Simulation summary

harmonic transition-state theory on optB88-vdW//rev-vdW-DF2 run on the reaction Ir(acac)* + O* → Ir* + CH3C(O)2CHC(CH3)O* on Ir(211), acac: acetylacetonate (remark: the same calculation in rev-vdW-DF2 missed its lab check on barriers; the barrier may be too low, as DFT didn't follow the whole path; only an estimate, as no saddle converged) finished: log10 of the forward rate constant in s⁻¹ at 200 °C, per site at unit coverages = -2.8, log10 of the forward rate constant in s⁻¹ at 300 °C, per site at unit coverages = 0.0, log10 of the forward rate constant in s⁻¹ at 400 °C, per site at unit coverages = 2.0, log10 of the reverse rate constant in s⁻¹ at 300 °C, per site at unit coverages = 10.5
RPBE//rev-vdW-DF2 run on surface reaction SiF3N(CH3)2* → SiF2N(CH3)2* + F* on the Ni-terminated δ-Ni2Si(100) surface (axes b < a < c) finished: transition-state energy relative to the adsorbed reactant = 1.19 eV, Ea,app (from the gas-phase reactant) = 1.17 eV
r2SCAN+rVV10 run on individual molybdenum atom adsorbed on Si(111) whose outermost atoms are each terminated by one fluorine atom (remark: functionals disagree on its spin; an idealized termination) finished: shortest distance to an Si atom at the transition state of the lowest-barrier hop = 2.25 Å, vertical distance above the clean surface's outermost atom at the saddle of the minimum-barrier hop = -0.98 Å, Bader charge at the transition state for the most favourable hop = 0.31 e, abs(ms) of the adatom from Hirshfeld partitioning, saddle point of the lowest-barrier hop = 1.51 Bohr magnetons
r2SCAN run on O vacancy with added NH near the interface of HfO2/SiO2 on Si0.75Ge0.25(001) strained to Si, at a depth of 0.1 Å in a-SiO2 from interface 1, its boundary with the upper Si0.75Ge0.25(001) surface (remark: one site in one model; this method missed its lab check) finished: N-H bond length, charge state 0 = 1.017 Å, harmonic wavenumber of the N-H stretching vibration for charge state 0 = 3490 cm-1, anharmonic N-H stretch LVM frequency, charge state 0 = 3345 cm-1, harmonic ω(N-D) at charge state 0 = 2550 cm-1, anharmonic N-D stretching frequency, charge state 0 = 2472 cm-1
r2SCAN run on Al4Ca (space group I4/mmm) finished: unit-cell edge length a = 4.333 Å, cell length c = 11.192 Å [expt.: a = 4.35, c = 11.07 Å (D1_3)]
rev-vdW-DF2//r2SCAN+rVV10 run on Ta(NtBu)(NEt2)3 adsorbed on β-Si3N4(0001) with 6.0 OH and 6.0 NH per nm², coverage 0.67 per nm², intact (remark: not checked against measurements; the surface is metastable, as it has a lower form; at best metastable, as a reacted form is lower in r2SCAN+rVV10) finished: electronic adsorption energy ΔE_ads, exothermic negative = -1.07 eV
optB88-vdW//rev-vdW-DF2 run on RhZn13 (space group C2/m) (remark: not checked against measurements) finished: Gibbs free energy of formation at 200 °C (harmonic approximation) = -0.115 eV atom⁻¹, Gibbs free energy of formation at 300 °C (harmonic approximation) = -0.114 eV atom⁻¹, Gibbs free energy of formation at 400 °C (harmonic approximation) = -0.113 eV atom⁻¹
r2SCAN run on amorphous In-Ga-Zn-O (In:Ga:Zn = 1:3:6), Zn atom (neighbours O at 1.93, 1.95, 2.03, 2.27 and 2.37 Å; nearest metal Zn at 2.99 Å; 3.49 Å from the defect) at an O vacancy (charge +1; the missing O was bonded to 1 In, 1 Ga and 2 Zn; nearest metals Ga at 1.8 Å, In at 2.0 Å, Zn at 2.1 Å, Zn at 2.1 Å and Zn at 3.5 Å) (remark: a learned potential made the glass; this form is never the stable one in HSE06) finished: s contribution to the local spin moment in the PAW sphere = 0.003 electrons, p-orbital spin population in the atom's PAW sphere = 0.003 electrons, l = 2 spin population in the atom's PAW augmentation sphere = 0.001 electrons